DFT results

Crystal, Space group, Method, Elastic constant (C11) [GPa], Elastic constant (C12) [GPa], Elastic constant (C13) [GPa], Elastic constant (C33) [GPa], Elastic constant (C44) [GPa], Elastic constant (C14) [GPa]
Cu3NbTeSe3, R3m, r2SCAN, 66.9, 18.9, 25.0, 69.4, 28.7, 3.4